When a Cd atom occupying a Si lattice site (Cd_Si) in 4H-SiC (4H polytype, charge -1, spin 1/2, on the hexagonal site of Si, about C1 symmetry, nucleus: C with 4 Si at 1.87 to 1.89 Å, 2.87 Å from the atom with the most spin, mean of 2 alike) is calculated with HSE06 hybrid DFT, the ¹³C hyperfine tensor eigenvalue with the smallest absolute value is 6.03 MHz, the ¹³C hyperfine tensor eigenvalue with the second-largest absolute value is 6.34 MHz, the ¹³C hyperfine principal value A_zz (largest in magnitude) is 17.3 MHz and the core polarisation term of the ¹³C isotropic HFCC is -3.88 MHz.

When the Mg–S complex (Mg_C–S_C) in diamond (C) (charge +1, spin 1/2, about C3v symmetry, nucleus: C with 4 C at 1.50 to 1.60 Å and 1 Mg at 1.95 Å, 1.59 Å from the atom with the most spin, mean of 3 alike) is calculated with HSE06 hybrid DFT, the ¹³C hyperfine tensor eigenvalue with the smallest absolute value is 3.59 MHz, the ¹³C hyperfine tensor eigenvalue with the second-largest absolute value is -4.87 MHz, the ¹³C hyperfine principal value A_zz (largest in magnitude) is -5.61 MHz and the core polarisation term of the ¹³C isotropic HFCC is -2.50 MHz.